Task: estimate the SOGGA result for a (010) film of Sr2PtI (strontium platinum iodide) (~9 Å thick, indexed on the ordered crystal's axes).
Answer: density of states N(E) averaged over approximately E_F ± 0.2 eV 0.456 states/eV per atom

Task: estimate the HSE result for the (100) face of Zr4Zn2S (zirconium zinc sulfide) [C2/m] (13.3 Å thick film).
Answer: density of states N(E) averaged over approximately E_F ± 0.2 eV 0.844 states/eV per atom

Q: What does r²SCAN+SOC give for Sr2P [R-3m]?
A: The density of states N(E) averaged over approximately E_F ± 0.2 eV is 0.446 states/eV per atom and the average v_F is 3.934 10⁵ m/s.

Task: estimate the r²SCAN result for the (111) face of Ru-Ir compound RuIr3 [Pm-3m] (11.0 Å thick film).
Answer: density of states N(E) averaged over approximately E_F ± 0.2 eV 1.222 states/eV per atom

Q: What does GGA-PBEsol give for the (001) face of SrMgGe3 (strontium magnesium germanide) [Cmcm] (8.1 Å thick film)?
A: The density of states N(E) averaged over approximately E_F ± 0.2 eV is 0.322 states/eV per atom.

Task: estimate the HSE result for Pd4Ag [Immm].
Answer: density of states N(E) averaged over approximately E_F ± 0.2 eV 1.018 states/eV per atom

Task: estimate the GGA-PBEsol result for the (100) face of YFe2Ge2 (yttrium iron germanide) [I4/mmm] (3.9 Å thick film).
Answer: density of states N(E) averaged over approximately E_F ± 0.2 eV 0.878 states/eV per atom, DOS spin polarization near E_F -34.83 % and highest spin moment of any atom 1.556 μB

Q: What does r²SCAN give for SrZn2 [P6/mmm]?
A: The density of states N(E) averaged over approximately E_F ± 0.2 eV is 0.683 states/eV per atom and the average v_F is 6.240 10⁵ m/s.